Computed values

monoclinic AlPSe4 in C2/c, #15 was studied in r2SCAN+rVV10 shifted to the HSE06 gap, where its RI (long-wavelength limit) equals 2.33, its high-frequency relative permittivity equals 5.45, its refractive index at 589 nm equals 2.48, its Δn (long-wavelength limit) equals 0.233, its birefringence at 589 nm equals 0.259 and its optical absorption edge at 1 μm⁻¹ (direct transitions only) equals 2.67 eV.